Crystal	Symmetry	System	Theory	Result
GaInO$_6$V$_2$	#187	-	r2SCAN+U	calculated direct band gap 1.49 eV
AuGeO$_5$Sc	#51	-	r2SCAN	mean atomic volume 15 Å³/atom
CoNiTe$_3$	#12	treated as non-magnetic	r2SCAN+rVV10	heat of formation -0.2 eV atom⁻¹
IrSbTe$_4$	#4	-	r2SCAN+rVV10	ρ 7.61 g/cc; energy above the lowest-energy combination of other phases 80 meV/atom; atomisation energy per atom 3.57 eV atom⁻¹
AlBaInSi	#38	-	r2SCAN	ρ 4.80 g/cc; energy above the lowest-energy combination of other phases 104 meV/atom; atomisation energy per atom 3.55 eV atom⁻¹; electronic density of states at the Fermi level N(E$_F$) 0.29 per eV per atom
BaCo$_2$O$_5$Ru	#8	-	r2SCAN+U	mean atomic volume 13 Å³/atom
LaCmAu$_2$	#62	-	r2SCAN	ρ 12.27 g/cc; energy above the lowest-energy combination of other phases 7 meV/atom; atomisation energy per atom 4.49 eV atom⁻¹; electronic density of states at the Fermi level N(E$_F$) 0.64 per eV per atom
O$_2$Ti	#122	-	r2SCANh	magnetic moment 0.0 μB/atom
CrITe	#216	-	r2SCAN+rVV10	K$_0$ 28 GPa
NiO$_5$Sc$_2$	#12	-	HSE06	heat of formation -2.6 eV atom⁻¹
As$_3$BaSr$_5$	#1	-	r2SCAN	ρ 4.07 g/cc; energy above the lowest-energy combination of other phases 24 meV/atom; atomisation energy per atom 3.29 eV atom⁻¹
MnNH·NH3	P21/c	-	HSE06	calculated direct band gap 2.75 eV